Simulation summary

Formula, Space group, Functional, Width of the hyperbolic region [eV], Absorptive part ε2 of the interband dielectric function averaged from 800 to 2500 nm
PtCuZn2, "I4/mmm, no. 139", DFT (r2SCAN), 0.00, 28
Sr2PdPt3Ga4, P-4m2, DFT (r2SCAN), 0.00, 45
Sr2Ir2ZnGa, "Ibam, no. 72", DFT (r2SCAN), 0.00, 30
Ca6Ga5Al, "Cmmm, no. 65", DFT (r2SCAN), 0.00, 13
Y3Ag3In8, Immm, DFT (r2SCAN), 0.00, 44
Pt3Zn4, R-3m, DFT (r2SCAN), 0.00, 38
Ca4IrPt, "C2/c, no. 15", DFT (r2SCAN), 0.00, 29
Ca3Ag2Al9, "Immm, no. 71", DFT (r2SCAN), 0.00, 40
Ag4Au2In3, "P-1, no. 2", DFT (r2SCAN), 0.00, 43
La6AgAu5, "Immm, no. 71", DFT (r2SCAN), 0.00, 24
Sr2Au5Zn5, "Pmmm, no. 47", DFT (r2SCAN), 0.00, 33
Sc3PtAg2, Cmmm, DFT (r2SCAN), 0.00, 19
AgInGa2, "C2/m, no. 12", DFT (r2SCAN), 0.00, 52
RhAu2Zn5, I4/mmm, DFT (r2SCAN), 0.00, 26
Mg8Ag6In, "R-3, no. 148", DFT (r2SCAN), 0.00, 28
Sr2Cu3Si2, "C2/m, no. 12", DFT (r2SCAN), 0.00, 23